{"formula": "α-cristobalite SiO2(101) with a single-silanol density of 4.9 nm⁻²", "case": "gain peak (mostly the O-H stretch of OH bonded to Hf and Si) in the infrared difference spectrum (after less before, reacting groups only, field normal to the surface, 20 cm-1 line width) of the step O-HfCl3* + H2O → O-HfCl2(OH)* + HCl (earlier: HfCl4 binds at O-H and loses Cl as HCl), A_cell = 1.6 nm²", "xc": "r2SCAN+rVV10", "remark": "not checked against measurements; the product may have lower forms", "ΔIIR gained per cell (equal-height single line) [km/mol]": 6.1}
{"formula": "hydroxyl-terminated monoclinic HfO2(-111) with 2.3 terminal and 2.3 bridged OH per nm²", "case": "gain peak (mostly the O-H stretch of hydrogen-bonded OH bonded to two Hf) in the infrared difference spectrum (after less before, reacting groups only, field normal to the surface, 20 cm-1 line width) of the step O-H* + HfBr4 → O-HfBr3* + HBr, A_cell = 1.3 nm²", "xc": "r2SCAN+rVV10", "remark": "not checked against measurements; the product may have lower forms", "ΔIIR gained per cell (equal-height single line) [km/mol]": 25}
{"formula": "H-covered In0.5Ga0.5P(001)-2×2", "case": "gain peak (mostly the scissor of PH2 bonded to P) in the infrared difference spectrum (after less before, reacting groups only, field normal to the surface, 20 cm-1 line width) of the step PH3(g) + H* → PH2* + H2(g) (at a surface P atom; with one H on each dimer), A_cell = 1.3 nm²", "xc": "r2SCAN+rVV10", "remark": "not checked against measurements; the product may have lower forms", "ΔIIR gained per cell (equal-height single line) [km/mol]": 6.9}
{"formula": "Si(001)-(2×1) slab with the remaining surface sites passivated by hydrogen", "case": "gain peak (mostly the Ge-H stretch of GeH bonded to Ge and two Si) in the infrared difference spectrum (after less before, reacting groups only, field normal to the surface, 20 cm-1 line width) of the step GeH4(g) → GeH3* + H* (at the two atoms of one dimer (bare Ge and bare Ge)), A_cell = 2.4 nm²", "xc": "r2SCAN+rVV10", "remark": "not checked against measurements; this method's intensities are noisy on Si and Ge, and weak ones by twofold or more; the product may have lower forms", "ΔIIR gained per cell (equal-height single line) [km/mol]": 21}
{"formula": "clean Si0.5Ge0.5(001)-2×1", "case": "gain peak (mostly the Si-H stretch of SiH bonded to two Ge and Si) in the infrared difference spectrum (after less before, reacting groups only, field normal to the surface, 20 cm-1 line width) of the step SiH2Cl2(g) → SiHCl2* + H* (at the two atoms of one dimer (bare Si and bare Si)), 2.5 nm² cell", "xc": "r2SCAN+rVV10", "remark": "not checked against measurements; this method's intensities are noisy on Si and Ge, and weak ones by twofold or more; the product may have lower forms", "ΔIIR gained per cell (equal-height single line) [km/mol]": 9.1}
{"formula": "bare (0001) facet of β-phase Si3N4", "case": "gain peak (mostly the symmetric C-H stretch of CH3 bonded to C) in the infrared difference spectrum (after less before, reacting groups only, field normal to the surface, 20 cm-1 line width) of the step Hf(NEtMe)4 → Hf(NEtMe)3* + NEtMe*, A_cell = 1.5 nm²", "xc": "r2SCAN+rVV10", "remark": "not checked against measurements; the product may have lower forms", "ΔIIR gained per cell (equal-height single line) [km/mol]": 39}
{"formula": "bare (111)-oriented Cu", "case": "gain peak (mostly the bend of CH bonded to two C; the higher in wavenumber of 2 such) in the infrared difference spectrum (after less before, reacting groups only, field normal to the surface, 20 cm-1 line width) of the step aniline → NHPh* + H* (aniline dissociates at a bond to H), A_cell = 0.9 nm²", "xc": "r2SCAN+rVV10", "remark": "not checked against measurements; the product may have lower forms", "ΔIIR gained per cell (equal-height single line) [km/mol]": 3.8}
{"formula": "hydroxylated α-Al2O3(0001), with 15.3 bridging OH per nm²", "case": "gain peak (mostly the umbrella of CH3 bonded to Si) in the infrared difference spectrum (after less before, reacting groups only, field normal to the surface, 20 cm-1 line width) of the step O-H* + SiMe2(NMe2)2 → O-SiMe2(NMe2)* + HNMe2, 1.4 nm² cell", "xc": "r2SCAN+rVV10", "remark": "not checked against measurements; the product may have lower forms", "ΔIIR gained per cell (equal-height single line) [km/mol]": 18}